Computed values

formula  space group  system  method  remark  work function Φ [eV]
intermetallic Rh8Co(110) slab  #139  11.3 Å film  r²SCAN+rVV10  not the ground state  5.0
Hf2GaC  R-3m  (11-20) surface, 6.5 Å film  r²SCAN+SOC  -  3.3